| formula | symmetry | case | theory | remark | result | experiment |
|---|---|---|---|---|---|---|
| monoclinic ordered TiGe0.75Si0.25 | #11 | Ge vacancy migration, path: the easiest | r²SCAN on a learned potential's paths | - | migration barrier 0.68 eV | - |
| orthorhombic Ba3BAsS7(102) surface | #62 | top layer 2 S, then Ba2S2 | r²SCAN+rVV10 | - | surface energy 0.4 J/m² | - |
| tetragonal MgAl2(001) surface | #141 | top layer MgAl, then 2 Al | DFT-r2SCAN | - | outer atoms move out from slab middle (Al) -0.14 Å; outer atoms move out from slab middle (Mg) 0.19 Å | - |
| CuC4ONH7Cl | C2/m | (110) surface, ending in O over H, from the bulk band edges | DFT-HSE06 | - | ionization energy 6.3 eV | - |
| Ti2AlN MAX phase | - | dilute Cu impurity | DFT-r2SCAN | it replaces Al | heat of solution at saturation 0.51 eV; change of volume -1.1 Å³ per solute atom | - |
| α-quartz GeO2(01-11) surface | - | top layer O, then GeO, from the bulk band edges | DFT-r2SCAN | - | ionization energy 10.2 eV | - |
| hexagonal ZnO(10-10) surface | #186 | top layer Zn2O2, then Zn3O3, from the bulk band edges | DFT-r2SCAN | - | ionization energy 6.1 eV | ZnO (zincite, P63mc): ionisation energy = 7.8 eV (film, nanostructure, nanocrystalline coating, surface not cleaned in vacuum, XPS valence band edge) |
| tetragonal YPd2Si2(101) surface | #139 | top layer half a layer of Y, then Pd | DFT-r2SCAN | - | outer atoms move out from slab middle (Y) -0.36 Å | - |
| SrSiO3 | P-1 | interstitial Si | r²SCAN with HSE06 band edges | - | unpaired electrons (charge +4) 0.00; unpaired electrons (charge +2) 0.00; unpaired electrons (charge +1) 1; unpaired electrons (charge 0) 0.00; unpaired electrons (charge -1) 1; unpaired electrons (charge -2) 0.00 | - |
| orthorhombic SrCr2O4(201) surface | #59 | top layer Sr (out of SrO8), then 8 O (out of SrO8) and Sr2Cr8, from the bulk band edges | r²SCAN+U | - | electron affinity 1.5 eV | - |
| rhombohedral Ca2RhZn3(0001) surface | #166 | top layer Ca, then Rh | DFT-r2SCAN | - | work function 3.0 eV | - |
| orthorhombic KLi2BO3(010) surface | #62 | top layer Li, then O, from the bulk band edges | DFT-r2SCAN | - | ionization energy 5.0 eV | - |
| hexagonal EuAuSb(10-12) surface | #194 | top layer AuSb, then 2 Eu | r²SCAN+rVV10 | - | surface energy 0.8 J/m² | - |
| Pt0.857Hf0.143Se2 | P-3m1 | random alloy | DFT-HSE06 | - | calculated band gap 0.7 eV | - |
| hexagonal Dy3CuGeSe7 | #173 | Cu-site Mg (Mg_Cu) | DFT-HSE06 | 4f levels left out | transition level above valence band (+1/0) 2.01 eV; transition level below conduction band (+1/0) 0.02 eV | - |
| tetragonal BaWO4 | - | H interstitial (H_i) | DD-RSH-CAM | further charges may be stable | transition level above valence band (+1/-1) 5.61 eV; transition level below conduction band (+1/-1) 2.65 eV | - |